First-principles data

- ZrSe3 in P21/m, +2% uniaxial strain along [010], other dimensions held: rVV10 lowest optical phonon at the zone centre (negative if imaginary) 38.91 cm⁻¹
- Ta4Nb2Mo3W3 in I4/mmm: MS0 energy of formation -0.13 eV per atom
- ordered Sr0.5Ca0.5Au in Fm-3m: optPBE-vdW calculated band gap 0.00 eV
- Rb2NaInI4 in P2/m: LDA (remark: doubtful) hole mass (harmonic mean over directions) 1.018 m_e